Calculated properties

Within r2SCAN meta-GGA, AgVB2O6 [Cmc21] is found to have a volume of 12.6 Å³/atom.
Within r2SCAN meta-GGA, the V_Pb⁰ defect in La₄NiAu₃Pb₄ [P-43m] (in the lead-rich limit) is found to have a formation energy of 1.95 eV.
Interstitial Cu in Li10PbHg5Sn4Te20 [I222] was studied in r2SCAN+rVV10 (remark: with one Li atom pushed out of its site), where its volume that one added Cu atom takes up equals 2.4 Å³.
Within HSE06 hybrid DFT, PaIrSn [F-43m] is found to have a calculated least direct gap of 1.08 eV and a calculated band gap with spin-orbit coupling of 0.66 eV.
Within r2SCAN+rVV10, SrLu2Hf4S12 [P-31m] is found to have a volume of 24.4 Å³/atom.
Within r2SCAN meta-GGA, Cs₃GdSc₂O₆ [C2/m] is found to have a shear modulus of 52 GPa and a Young's modulus of 131 GPa.
Within DFT (PBEsol), Lu₃Y₃MoAs₂ [P-62m] is found to have a shear modulus of 38 GPa and a Young's modulus of 96 GPa.
CuMgBeInTe₄ [I-4] was studied in r2SCAN+rVV10, where its bulk modulus equals 50 GPa.